First-principles data

Task: estimate the HSE06+rVV10 on r2SCAN+rVV10 geometries result for a single Re atom adsorbed on a free-standing 1H-MoS<sub>2</sub> monolayer containing one substitutional Nb at one Mo site (remark: not checked against measurements; a trap on the path costs more to leave; assumes that the spin changes freely).
Answer: ΔE‡ for passage through the sheet, relative to the landing site 1.57 eV

Q: What does RPBE//rev-vdW-DF2 give for the reaction Al(Me-amd)I* → Al(Me-amd)* + I* on Al-terminated NiAl(100) (Me-amd: N,N'-dimethylacetamidinate)?
A: The activation energy from the adsorbed reactant is 0.72 eV.

Q: What does PBEsol ΔSCF on r2SCAN+rVV10 geometries give for a C atom (bonded to 2 H, N and C; one of 6 alike) of intact adsorbed Ta(NtBu)(NEt2)3 on bare (001) surface of C54-TiSi<sub>2</sub> (adsorbate coverage of 0.64 per nm²) (remark: its lab check passed, but had no case like this; the thin slab distorts; the surface is metastable, as it has a lower form; partly dissociated, with a bond stretched by over 18%; at best metastable, as a reacted form is lower; a bond of the surface opens)?
A: The C 1s binding energy (referenced to the Fermi level, calibrated to one measured line) is 285.59 eV.

Q: What does DD-PBE0 on r2SCAN geometries give for an extra Sn atom in amorphous ZrO2 (charge +3, Fermi level at mid-gap, mean over cells' lowest sites) (remark: not checked against measurements; a learned potential made the glass)?
A: The solution energy with a gas-phase Sn atom as reference is -2.95 eV.